| Compound | Space group | Theory | Result |
|---|---|---|---|
| intermetallic KCdSn | Imm2, orthorhombic | r²SCAN | calculated E_g (with SOC) 0.00 eV |
| NaNp2F9 | Pnma | r2SCAN+U | calculated band-gap energy 2.24 eV |
| rubidium zinc plutonium telluride RbZnPuTe₃ | Cmcm, orthorhombic | r2SCAN+rVV10 | EFG V_zz (Rb) -0.189 ×10²¹ V/m²; EFG asymmetry parameter η at the Rb site 0.33; magnitude of the Rb quadrupole coupling constant 0.611 MHz; highest nuclear quadrupole resonance frequency of rubidium 0.311 MHz; EFG V_zz (Zn) -3.13 ×10²¹ V/m²; EFG asymmetry parameter η at the Zn site 0.47 |
| C₁₄H₁₄CuN₈O₁₂ | P-1, triclinic | r2SCAN+rVV10 | bulk modulus 24 GPa |